With DFT-HSE06, we obtain for the neutral Se vacancy (VSe) (site 1 of 3) in Zn6SSe5 [Pmm2] (24-atom cell) an average outward movement of the atoms coordinating the defect site of -0.196 angstrom and a maximum displacement of a host atom from its unrelaxed position of 0.745 angstrom.